{"compound": "HfZrTiS6", "space_group": "P3m1", "system": "-0.75% uniaxial strain along [11-20]", "method": "r²SCAN+D3(BJ)", "lowest zone-center optical phonon frequency (negative if imaginary) [cm⁻¹]": 23.17}
{"compound": "Be3ZnS2Se2", "space_group": "#160", "system": "-4.5% biaxial strain in the (0001) plane", "method": "DFT-PBEsol", "lowest zone-center optical phonon frequency (negative if imaginary) [cm⁻¹]": 56.34, "average high-frequency dielectric constant": 6.239, "direction-averaged n(0)": 2.498, "refractive index difference ne − no": 0.074}
{"compound": "Au6Sb3Te2Se", "space_group": "#8", "method": "DFT-r2SCAN", "lowest zone-center optical phonon frequency (negative if imaginary) [cm⁻¹]": 18.59}
{"compound": "SrCu5", "space_group": "#216", "method": "DFT-PBEsol", "lowest zone-center optical phonon frequency (negative if imaginary) [cm⁻¹]": 66.04}
{"compound": "Ca2LaNbO6", "space_group": "#12", "method": "DFT-PBEsol", "lowest zone-center optical phonon frequency (negative if imaginary) [cm⁻¹]": -55.40, "average high-frequency dielectric constant": 4.750, "direction-averaged n(0)": 2.179}
{"compound": "ZnBiS2Cl", "space_group": "#12", "method": "DFT-PBEsol", "lowest zone-center optical phonon frequency (negative if imaginary) [cm⁻¹]": -29.71, "average high-frequency dielectric constant": 9.310, "direction-averaged n(0)": 3.051}
{"compound": "InGeTe2", "space_group": "R-3m", "system": "+0.5% uniaxial strain along [1-100]", "method": "DFT (LDA)", "lowest zone-center optical phonon frequency (negative if imaginary) [cm⁻¹]": 59.39}
{"compound": "Sr3SnSe4", "space_group": "#65", "method": "DFT-r2SCAN", "lowest zone-center optical phonon frequency (negative if imaginary) [cm⁻¹]": 24.79}